First-principles data

At the r2SCAN level, SrCu₃Ru₄O₁₂ (Im3̄, no. 204) shows a net spin moment of 0.25 Bohr magnetons per atom.

According to r2SCAN, LuSi₂ (Cmcm, no. 63) has a net spin moment of 0.00 Bohr magnetons per atom.

According to r2SCAN+rVV10, γ-In₂Se₃ (P6₁, no. 169) has a net spin moment of 0.00 Bohr magnetons per atom.

At the r2SCAN+rVV10 level, BiSb3S6 (Pmn21) shows a net spin moment of 0.00 Bohr magnetons per atom.

According to rev-vdW-DF2, CO₂ phase III has a net spin moment of 0.00 Bohr magnetons per atom.

According to r2SCAN, Rb3Ta(O2)4 (I-42m) has a net spin moment of 0.00 Bohr magnetons per atom.

According to r2SCANh, GeSeS (P2₁/c, no. 14) has a net spin moment of 0.00 Bohr magnetons per atom.

At the r2SCAN+rVV10 level, tetragonal TlInSe₂ shows a net spin moment of 0.00 Bohr magnetons per atom.

According to r2SCAN, Y₂MgSi₂ (P4/mbm, no. 127) has a net spin moment of 0.00 Bohr magnetons per atom.

According to HSE06+D3, LiGeI3 (Cmc21) has a net spin moment of 0.00 Bohr magnetons per atom.

At the r2SCAN level, Ho₆IrO₁₂ (R3̄, no. 148) (remark: 4f moments left out; the magnetic order is undecided) shows a net spin moment of 0.16 Bohr magnetons per atom.

At the optB86b-vdW level, HfNbTe₄ (P3̄m1, no. 164) shows a net spin moment of 0.00 Bohr magnetons per atom.

At the r2SCAN level, CaNi4O6 (Cmcm) shows a net spin moment of 0.00 Bohr magnetons per atom.

At the r2SCAN level, Tc2MnSi (Fm-3m) shows a net spin moment of 0.00 Bohr magnetons per atom.

According to r2SCAN, Er3Pt (Pnma) (remark: 4f moments left out; the magnetic order is undecided) has a net spin moment of 0.10 Bohr magnetons per atom.

According to r2SCAN, Sc₃MgCu₄ (P4/mmm, no. 123) has a net spin moment of 0.00 Bohr magnetons per atom.